Simulation summary

1. ordered Sc0.5Al0.5N [P3m1], +2% biaxial strain in (11-20), no Poisson relaxation: PBEsol elastic strain energy 10.17 meV/atom, mean in-plane normal stress in the tension-positive convention 6.670 GPa
2. Cu3Au-type MnNi3, -1% [001] uniaxial strain: PET-OMat-S (machine-learned potential) elastic strain energy 0.505 meV/atom, uniaxial stress (tension positive) -1.396 GPa
3. Cu1 F1 Sr1 Te1 [P4/nmm], -2.4% [100] uniaxial strain: CHGNet 0.3.0 (machine-learned potential) elastic strain energy 1.678 meV/atom, uniaxial stress (tension positive) -1.054 GPa
4. PbSiGe6 [I-4], +3% biaxial strain in the (001) plane, other dimensions held: PET-OMAD-S (machine-learned potential) elastic strain energy 16.55 meV/atom, mean in-plane normal stress in the tension-positive convention 3.420 GPa
5. ilmenite CdSnO3 [R-3], +1.5% [11-20] uniaxial strain: r²SCAN+D3(BJ) elastic strain energy 1.642 meV/atom, uniaxial stress (tension positive) 2.760 GPa
6. Cs2 S3 Te1 Y2 [P3m1], (0001) plane strained biaxially by -3%: PBEsol elastic strain energy 14.59 meV/atom, mean in-plane normal stress in the tension-positive convention -2.702 GPa
7. As2 Nb1 [C2/m], (100) plane strained biaxially by -1.5%: PBEsol elastic strain energy 6.706 meV/atom, mean in-plane normal stress in the tension-positive convention -4.114 GPa
8. O2 S2 Sb4 Se1 Te1 [Cm], +2% [010] uniaxial strain: rVV10 elastic strain energy 2.490 meV/atom, uniaxial stress (tension positive) 1.611 GPa